DFT results

Compound & Symmetry & Case & Method & Work function [eV] \\
\hline
BaZn11(100) surface & I41/amd, tetragonal & - & r2SCAN & 3.1 \\
Ti2TcOs(210) surface & Fm-3m, cubic & - & r2SCAN & 4.0 \\
LaNiCuSi2(112) surface & I-4m2, tetragonal & no spin & r2SCAN & 3.9 \\
Ti3Cu4Al2 & P-3m1 & (01-12) surface & r2SCAN & 4.2 \\
Ni2SnP(100) surface & Pnma, orthorhombic & no spin & r2SCAN & 4.5 \\
HoOs2 & P63/mmc & (10-12) surface & r2SCAN & 3.6 \\
Ac2InTe & P4/mmm & (110) surface & r2SCAN & 3.2 \\
CaRu2Al2B(001) surface & P4/mmm, tetragonal & - & r2SCAN & 2.7 \\
Hf2Ge(112) surface & I4/mcm, tetragonal & - & r2SCAN & 3.7 \\
Nb5Ga4 & P63/mcm & (11-20) surface & r2SCAN & 4.2 \\
Sc5Sb3S & P63/mcm & (11-22) surface & r2SCAN & 3.5 \\
Y5Tl2Te2(100) surface & Cmce, orthorhombic & - & r2SCAN & 3.4 \\
La5IrSe4(110) surface & I4/mmm, tetragonal & - & r2SCAN & 2.5 \\
Ag3Au7(100) surface & C2/m, monoclinic & - & r2SCAN & 4.7 \\
Mn2FeSi(110) surface & F-43m, cubic & - & PBEsol & 4.8 \\
Pt5ZnSi(113) surface & P4/mmm, tetragonal & - & r2SCAN & 5.2 \\